Simulation summary

Compound  Space group  System  Functional  Remark  Result
ordered Hf0.25Ti0.75N  P4/mmm, no. 123  +3% biaxial strain in the (100) plane, other dimensions held  MACE-MPA-0 (machine-learned potential)  -  E_strained − E_unstrained 31.20 meV atom⁻¹; mean biaxial stress (tension positive) 15.34 GPa
trigonal Te  P3221  +0.8% uniaxial strain along [11-20]  PET-OMAD-S+D3(BJ) (machine-learned potential)  doubtful  E_strained − E_unstrained -0.097 meV atom⁻¹; stress along the uniaxial loading direction (positive for tension) -0.061 GPa
ordered Sn0.5Ge0.5  Imm2, no. 44  +2% uniaxial strain along [010]  MACE-MPA-0 (machine-learned potential)  -  E_strained − E_unstrained 1.542 meV atom⁻¹; stress along the uniaxial loading direction (positive for tension) 0.831 GPa
orthorhombic La2Ti2O7  Cmc2_1, no. 36  +1.2% shear strain between [010] and [100]  MACE-MPA-0 (machine-learned potential)  -  E_strained − E_unstrained 0.371 meV atom⁻¹; σ_shear 0.761 GPa
In2Ga2PAs3  Pm  -1.2% biaxial strain in the (001) plane  DFT (PBEsol)  -  E_strained − E_unstrained 3.017 meV atom⁻¹; mean biaxial stress (tension positive) -1.589 GPa
Hf2CN  C2/m  -2% uniaxial strain along [100]  PET-OMat-S (machine-learned potential)  -  E_strained − E_unstrained 5.817 meV atom⁻¹; stress along the uniaxial loading direction (positive for tension) -7.728 GPa
Cd2ZnSeTe2  P3m1  +1.5% biaxial strain in the (0001) plane  PET-OMAD-S (machine-learned potential)  -  E_strained − E_unstrained 3.355 meV atom⁻¹; mean biaxial stress (tension positive) 1.178 GPa
LiAuF6  R-3, no. 148  +1.6% biaxial strain in the (0001) plane, other dimensions held  SevenNet-0 (machine-learned potential)  -  E_strained − E_unstrained 0.726 meV atom⁻¹; mean biaxial stress (tension positive) 0.429 GPa